Calculated properties

Task: estimate the DD-RSH-CAM result for the point defect Ta_i in Zn7MgSe8 (F-43m) (alloy with an ordered atomic arrangement) (remark: a lower state may be missing; this method missed its lab check on levels).
Answer: photoluminescence linewidth at 300 K for recombination of a conduction-band electron with the defect in charge state +3 0.28 eV